DFT results

Calculations on zirconium nickel gallium nitride (Zr4NiGaN2) (space group P-6m2) ((0001) plane strained biaxially by +1.5%, remaining dimensions unchanged) with DFT-r2SCAN yield a mean NN distance of 2.429 Å, a shortest Ni–X distance (X in the first shell) of 2.692 Å and a distance from nickel to the furthest atom in its first coordination sphere of 2.692 Å.
With DFT-PBEsol, we obtain for manganese titanium vanadium selenide (MnTiVSe4) (space group Cm) (90° spiral spin structure) a mean NN distance of 2.492 Å.